DFT results

When Nb2Ta5 (I4/mmm) ((001)-plane biaxial strain: -1.5%) is calculated with r2SCAN (remark: doubtful: the k-mesh, or the interpolation on it, may be too coarse), the density of electronic states g(E) within roughly 0.2 eV on either side of the Fermi level is 1.315 states/eV per atom.